- amorphous form of InGaZnO₄, O atom (neighbours Ga at 1.90 Å (which has 6 O), In at 2.03 Å (4 O), In at 2.09 Å (6 O)), defect-free, melt-quenched sample 4, broadened by 1 eV, energy scale aligned to the experimental peak of ZnO: LAK with a full core hole on r2SCAN geometries (remark: not checked against measurements; a learned potential made the glass) O K-edge XANES peak height (absolute cross section, peak 1 of 3) 0.64 Mb, σ_abs at O K-edge peak 2 of 3 0.92 Mb, σ_peak (O K-edge XAS, peak 3 of 3) 0.76 Mb
- gas-phase dissociation InH2(OSiMe3) → InH2 + OSiMe3: ωB97M-V//ωB97X-D3(BJ) (remark: not checked against measurements) dissociation energy at 0 K 4.11 eV